[MACE-MPA-0+D3(BJ) (machine-learned potential)] Zn3Cs2N2Te (P6/mmm, hexagonal): softest optical mode frequency at q = 0 (negative if unstable) = -51.91 1/cm
[MACE-MPA-0 (machine-learned potential)] ZnMgO2 (R3m, rhombohedral), +0.5% biaxial strain in the (0001) plane: softest optical mode frequency at q = 0 (negative if unstable) = 119.0 1/cm
[r2SCAN meta-GGA] marcasite-type RuAs2 (Pnnm, orthorhombic), +3% biaxial strain in the (001) plane: softest optical mode frequency at q = 0 (negative if unstable) = 126.2 1/cm
[PET-OMat-S (machine-learned potential)] NbTi3MoN5 (I4mm, tetragonal): softest optical mode frequency at q = 0 (negative if unstable) = -36.39 1/cm
[DFT (PBE)] Sr2TiSnO6 (Fm-3m): softest optical mode frequency at q = 0 (negative if unstable) = -130.1 1/cm, average electronic part of the relative permittivity = 4.945, static refractive index n(0) averaged over directions = 2.224, double refraction (n_e − n_o) = 0.000
[PBE+D3(BJ)] AlB2N3 (P63/mmc, hexagonal), at 3 GPa: softest optical mode frequency at q = 0 (negative if unstable) = -334.0 1/cm
[PET-MAD-S 1.6 (machine-learned potential)] WSe3 (Pm-3m, cubic): softest optical mode frequency at q = 0 (negative if unstable) = -75.69 1/cm
[PET-OMat-S (machine-learned potential)] fluorite-type Al2Au: softest optical mode frequency at q = 0 (negative if unstable) = 203.1 1/cm
[DFT (PBE)] ZnCdTe2 (R3m, rhombohedral), -2% biaxial strain in the (0001) plane: softest optical mode frequency at q = 0 (negative if unstable) = 33.81 1/cm
[MACE-MPA-0 (machine-learned potential)] SnAg3 (Pm-3m, cubic): softest optical mode frequency at q = 0 (negative if unstable) = 71.39 1/cm
[DFT-LDA] InBNP (P-6m2, hexagonal): softest optical mode frequency at q = 0 (negative if unstable) = -104.4 1/cm
[WC] CuPt-type GaInP2, at 4.5 GPa: softest optical mode frequency at q = 0 (negative if unstable) = 55.42 1/cm
[DFT (PBE)] Zn3MgO4 (P3m1, trigonal), +2.4% biaxial strain in the (0001) plane, other dimensions held: softest optical mode frequency at q = 0 (negative if unstable) = 76.84 1/cm
[DFT (PBEsol)] rutile SnO2 (P42/mnm, tetragonal), +2% biaxial strain in the (001) plane, other dimensions held: softest optical mode frequency at q = 0 (negative if unstable) = 127.5 1/cm
[DFT (PBE)] MnIn2O4 (Fd-3m), -1.5% biaxial strain in the (001) plane: softest optical mode frequency at q = 0 (negative if unstable) = 76.05 1/cm
[DFT (PBEsol)] Cd5S2SeTe2 (R3m), -0.75% uniaxial strain along [0001]: softest optical mode frequency at q = 0 (negative if unstable) = 20.27 1/cm